Calculated properties

| formula | space group | case | method | remark | result |
|---|---|---|---|---|---|
| Li₄UO₅(110) | I4/m, #87 | 4.7 Å thick film | r2SCAN | - | surface energy per unit area 0.64 J m-2 |
| TiNbW₄N₆ | Pmm2, #25 | neutral W vacancy (site 1 of 2), 48-atom host supercell | r2SCAN | - | density of states within about 0.4 eV of the Fermi energy 0.296 states/eV per atom |
| TaO2F | Imma | Hf substituting for Ta, 1 in 8 | GAM | doubtful: it includes the strain energy of another functional's geometry | ΔE_sub 0.28 eV |
| ordered CuS₀.₅Te₀.₅(110) | I4̄2d, #122 | 7.7 Å thick film | r²SCAN+D4 | - | density of states within about 0.2 eV of the Fermi energy 0.500 states/eV per atom |